Mo₃SnTe₈, 2D sheet by r2SCAN+rVV10 (remark: doubtful) -> vacuum work function 4.74 eV